Simulation summary

When the band of the rock of AsH2 bonded to Ge (one mode per cell) at the reacting site after the step AsH3(g) → AsH2* + H* (at neighbouring atoms of two dimers in one row (bare Ge and bare Ge)) on clean Si(001)-2×1 (2.4 nm² cell) is calculated with PBEsol (remark: not checked against measurements; the product may have lower forms; rough, from few k-points), the infrared intensity (per cell, summed over both in-plane directions) is 34 km/mol.
We ran rev-vdW-DF2 on the band of the Si-O stretch of OH bonded to Si (mixed with the motion of the slab's own bonds; the lower in wavenumber of 2 such; one mode per cell) at the reacting site after the step O-H* + SiMe2(NMe2)2 → O-SiMe2(NMe2)* + HNMe2 on α-cristobalite SiO₂(101) surface with 4.9 single silanol groups per nm² (1.6 nm² cell) (remark: not checked against measurements; the product may have lower forms) and found that its infrared intensity (per cell, field normal to the surface) is 34 km/mol.
When the band of the Si-N stretch of NH bonded to Hf and Si (mixed with the motion of the slab's own bonds; one mode per cell) at the reacting site after the step N-H* + Hf(MeCp)2Me(OMe) → N-Hf(MeCp)2(OMe)* + CH4 on β-Si₃N₄(0001) (NH₂: 6.0 nm⁻², NH: 6.0 nm⁻²) (1.5 nm² cell) is calculated with PBEsol (remark: not checked against measurements; the product may have lower forms), the infrared intensity (per cell, field normal to the surface) is 120 km/mol.
We ran rev-vdW-DF2 on the band of the bend of H bonded to two Si (mixed with the bend of SiH bonded to two Ge; the higher in wavenumber of 2 such; one mode per cell) at the reacting site after the step Cl* + H* → HCl(g) (with both atoms from the first of two neighbouring top atoms that aren't dimerised (SiH-Cl and SiH-H); each site atom also has an outer H) on otherwise H-covered Ge(001)-2×1, with its top layer of Si (2.6 nm² cell) (remark: not checked against measurements; the product may have lower forms) and found that its infrared intensity (per cell, field normal to the surface) is 1.9 km/mol.
We ran PBEsol on the band of the antisymmetric N-H stretch of weakly hydrogen-bonded NH2 bonded to Al (4 modes per cell) at the reacting site before the step N-H* + Hf(NMe2)4 → N-Hf(NMe2)3* + HNMe2 on AlN(101̄0) with all Al on-top sites singly occupied by NH₂ and all N on-top sites by H (0.9 nm² cell) (remark: not checked against measurements; rough, from few k-points) and found that its infrared intensity (per cell, summed over both in-plane directions) is 96 km/mol.
When the band of the O-H stretch of hydrogen-bonded OH bonded to two Al and Hf (the lower in wavenumber of 2 such; one mode per cell) at the reacting site after the step O-HfCl3* + H2O → O-HfCl2(OH)* + HCl (earlier: HfCl4 binds at O-H and loses Cl as HCl) on hydroxylated α-Al2O3(0001), with 15.3 bridging OH per nm² (1.4 nm² cell) is calculated with PBEsol (remark: not checked against measurements; the product may have lower forms; rough, from few k-points), the infrared intensity (per cell, summed over both in-plane directions) is 1200 km/mol.
We ran PBEsol on the band of the bend of OH bonded to two Hf (one mode per cell) at the reacting site after the step OH* + CF3COOH → O2CCF3* + H2O on hydroxylated monoclinic HfO2(-111), with 2.3 terminal OH and 2.3 bridging OH per nm² (1.3 nm² cell) (remark: not checked against measurements; the product may have lower forms) and found that its infrared intensity (per cell, field normal to the surface) is 4.4 km/mol.
When the band of the twist of CH2 bonded to C and three Ru (mixed with the wag of CH2 bonded to C and three Ru; one mode per cell) at the reacting site before the step Et* + H* → C2H6 (earlier: C2H6 dissociates at a bond to H) on uncovered (0001) face of ruthenium (1.0 nm² cell) is calculated with r²SCAN+rVV10 (remark: not checked against measurements), the infrared intensity (per cell, field normal to the surface) is 0.2 km/mol.
We ran PBEsol on the band of the Ge-H stretch of GeH bonded to Ge and two Si (one mode per cell) at the reacting site before the step Si-H* + MoO2Cl2 → Si-MoO2Cl* + HCl on (2×1)-reconstructed Si₀.₅Ge₀.₅(100) surface with each dimer atom capped by a single H (1.2 nm² cell) (remark: not checked against measurements; one random arrangement of the alloy; rough, from few k-points) and found that its infrared intensity (per cell, summed over both in-plane directions) is 53 km/mol.